Simulation summary

BrCl2CsSn perovskite (P4/mmm) was studied in PET-OMat-S (machine-learned potential), where its C44 equals 4.62 GPa, its frequency of the highest optical mode at Γ in the computed cell equals 68.47 cm⁻¹, its Poisson's ratio (Voigt–Reuss–Hill average) equals 0.310, its v_L (polycrystal) equals 3.025 km s⁻¹, its shear sound speed (polycrystalline) equals 1.587 km s⁻¹ and its Debye temperature derived from elastic moduli equals 157.9 K.
Within HSE06@PBE, In2AlAs3 (P3m1) is found to have a theoretical band-gap energy of 0.92 eV.
PdPtSe4 (P2/m) was studied in DFT-PBEsol, where its mean interatomic distance between selenium and its 3 nearest neighbouring atoms equals 2.516 Å.
A nanosheet of SSnTe (two monolayers in the same orientation, tellurium above sulfur) was studied in DFT (LDA), where its theoretical band-gap energy equals 0.00 eV.
BiAlO3 (R3m) was studied in MACE-MPA-0+D3(BJ) (machine-learned potential), where its average volume per atom equals 11.4 Å3/atom.
Within DFT-PBEsol, Cd2HfPd2TiZn2 (Pmm2) (SL with (m, n) = (2, 2)) is found to have an average volume per atom of 16.6 Å3/atom.
IrPd (P-6m2) (SL with (m, n) = (1, 1)) was studied in RPBE, where its formation energy equals 0.19 eV atom⁻¹.
Within GW (G0W0 from LDA), rutile O2Sn is found to have a theoretical band-gap energy of 2.75 eV. Experimentally, it has a band gap of 3.5 eV (n-type electrode).